crystal & symmetry & case & theory & result \\
\hline
Al2GeSe & I-42d & +3% biaxial strain in the (001) plane & rSCAN & theoretical smallest direct gap 1.466 eV \\
Cd2Cl7Tl3 & I4/mmm & - & r2SCAN+rVV10 & electron effective mass 0.48 electron masses \\
MgTiIrGa & F-43m & - & DFT (LDA) & hole mass (harmonic mean over directions) 0.696 m_e \\
B4N3P & Cm & - & DFT (PBEsol) & longitudinal speed of sound in a polycrystal 13.89 km/s; transverse speed of sound in a polycrystal 8.926 km/s; elastic Debye temperature 1510 K \\